When the etch step (*O)2Si(CH3)2 + HF(g) + NH3(g) → (*O)SiF(CH3)2 + *OH + NH3(g) (HF breaking the Si-O back bond, with NH3 as the proton's relay) on amorphous SiO<sub>2</sub> with a surface Si-CH<sub>3</sub> density of 4.1 nm⁻² (Si center, neighbors before reaction O (1.64 Å), O (1.65 Å), C (1.84 Å) and C (1.85 Å), scission of the 1.64 Å bond, 1.45 nm² cell) is calculated with HSE06-D3(BJ)//r2SCAN+rVV10 with a CCSD(T) cluster correction (remark: not checked against measurements; may include the release of crowding strain; one patch of a glass that a learned potential made; one site of one small amorphous model), the E(separated products) − E(separated reactants) is -0.34 eV and the reaction energy before product desorption (relative to isolated reactants) is -0.94 eV.